PBEsol+D3(BJ) gives In2Ga6AsSe7 in P1 (middle pair) a total magnetic moment per cell of 0.085 Bohr magnetons and a maximum local spin moment of 0.019 Bohr magnetons. PBEsol gives a Sb-for-Se substitution in Cd2SnSe4 in I-42m (1 in 20) a substitutional energy of 1.72 eV. rVV10 predicts that an As-for-S substitution in Sb4SSeTe4 in R3m (1 in 4) has a computed HOMO-LUMO gap of 0.000 eV. r2SCAN predicts that BaMg5Ga2 in Immm has a V/N of 25.0 Å^3/atom. r2SCAN predicts that the (100) facet of Zr3Ni in Cmcm (8.0 Å film) has a computed electronic band gap of 0.00 eV. LDA predicts that neutral Zn on the Ge site in Y3PdZn3Ge2 in P31m (54-atom cell, from the pure elements) (remark: doubtful: it includes the strain energy of another functional's geometry) has a formation energy of 1.42 eV. r2SCAN gives cesium plutonyl chloride in C2/m a total magnetic moment per atom of 0.22 Bohr magnetons per atom. r²SCAN+D3(BJ) gives the neutral S vacancy (site 4 of 4) in ZrW2MoS8 in Cm (24-atom cell) (remark: doubtful: the average over energy may be far from the value at the Fermi level itself, and can even change the other way) a mean density of states in a window of roughly ±0.4 eV centred on EF of 0.249 states/eV per atom. HSE06 predicts that the (010) facet of BaAu2GeTe4 in I222 (7.9 Å film) has a surface formation energy of 0.10 J/m². r2SCAN gives the (001) facet of Ti3ZnAl in Cmcm (7.8 Å film) a mean density of states in a window of roughly ±0.2 eV centred on EF of 1.185 states/eV per atom. r2SCAN gives Sb substituting for As (site 2 of 3) in Ga5Al2PAs6 in I-4m2 (1 in 12) a substitutional energy of 0.72 eV. r²SCAN+D3(BJ) predicts that the (11-20) facet of In2Ga3AsSb4 in R3m (4.4 Å film) has a computed electronic band gap of 1.35 eV. PBEsol gives a thin film exposing the (010) face of FePd5 (about 11 Å thick) a computed electronic band gap of 0.00 eV. r2SCAN gives AgBS2 in P2_1 a lowest zone-center optical phonon frequency (negative if imaginary) of 34.45 cm^-1. PBEsol predicts that LaY2B6 in R-3m has a D_calc of 5.652 g/cm^3, a mean nearest-neighbour (NN) spacing of 2.128 angstrom, a unit-cell edge length a of 5.711 angstrom, a unit-cell edge length c of 11.91 angstrom, an average bond length from Y to its 12 closest atoms of 2.738 angstrom and an average bond length from La to its 12 closest atoms of 2.780 angstrom. TASK gives CsKNa2Mg4Bi4 in I4mm (remark: doubtful) a directional harmonic mean hole mass ⟨1/mh*⟩⁻¹ of 0.547 mₑ. HSE06 gives YTi2Ni9 in R-3m a mean density of states in a window of roughly ±0.4 eV centred on EF of 0.658 states/eV per atom. LDA predicts that Si substituting for Al in CsAlSe2 in Ama2 (1 in 8) has a total magnetic moment per cell of 1 Bohr magnetons and a maximum local spin moment of 0.356 Bohr magnetons. HSE06 predicts that a Cd-for-In substitution in Ti3In in Pm-3n (1 in 8) has a substitutional energy of 0.68 eV. PBEsol predicts that La438 in I4/mmm (remark: doubtful: two programs disagree under PBEsol) has a mean density of states in a window of roughly ±0.4 eV centred on EF of 0.305 states/eV per atom. HSE06 gives the (11-20) facet of Ti2Ir3Sn2 in R3m (11.0 Å film) a computed electronic band gap of 0.00 eV. HSE06 gives Pd8Au in I4/mmm a computed electronic band gap of 0.00 eV. PET-MAD-S 1.6 (machine-learned potential) gives the (10-10) facet of Mg2Ni3P in P6_3/mmc (4.2 Å film) a surface formation energy of 1.69 J/m². r²SCAN+SOC gives the (110) facet of half-Heusler TiIrAs (10.4 Å film) a surface formation energy of 1.90 J/m². HSE06 gives a Cu-for-Ir substitution in NiAs-type IrSb (1 in 24) a substitutional energy of 0.30 eV. PBEsol predicts that P substituting for As in SrRh6GeAs3 in P-6m2 (1 in 9) has a mean density of states in a window of roughly ±0.4 eV centred on EF of 0.457 states/eV per atom. PBEsol+D3(BJ) gives the (0001) facet of lanthanum oxide in R-3c (7.7 Å film) an ionization potential of 3.23 eV. r2SCAN gives CoNi2Zn in I4/mmm a mean density of states in a window of roughly ±0.2 eV centred on EF of 0.847 states/eV per atom, an average Fermi velocity of 2.831 10⁵ m/s, an electron spin polarization in an energy window around EF of -68.38 % and a maximum local spin moment of 1.985 Bohr magnetons. PET-OMAD-S (machine-learned potential) predicts that the (100) facet of Hf2MoSi2 in P4/mbm (13.2 Å film) has a surface formation energy of 2.57 J/m². r2SCAN predicts that Cu3InO6 in Cmmm has a unit-cell edge length a of 6.862 angstrom, a lattice constant b of 9.666 angstrom and a unit-cell edge length c of 3.137 angstrom. SevenNet-l3i5 (machine-learned potential) predicts that Zn3CdSSeTe2 in Amm2 has an enthalpy of formation of -0.56 eV atom⁻¹. PBEsol gives Pd2CuAl3 in P-3m1 a lowest zone-center optical phonon frequency (negative if imaginary) of 89.34 cm^-1.